crystal	theory	remark	result
a single W adatom on one layer of pseudomorphic Zn on Cu(100)	transition-state theory on r²SCAN+rVV10	not checked against measurements; the adatom is metastable, as it's lower once it enters or rearranges the surface; functionals disagree on its spin; the added element's arrangement is assumed	rate per path of hopping in the easiest direction (25 °C) 840 s⁻¹; rate per path of hopping in the easiest direction (100 °C) 65000 s⁻¹; rate per path of hopping in the easiest direction (250 °C) 9.2e+06 s⁻¹; rate per path of hopping in the easiest direction (400 °C) 1.4e+08 s⁻¹
single Ru adatom atop a coherently strained Pd monolayer on Ru(0001)	transition-state theory on PBEsol with r²SCAN+rVV10's prefactor	not checked against measurements; the added element's arrangement is assumed	rate per path of hopping in the easiest direction (25 °C) 7e+09 s⁻¹; rate per path of hopping in the easiest direction (100 °C) 2.2e+10 s⁻¹; rate per path of hopping in the easiest direction (250 °C) 7.7e+10 s⁻¹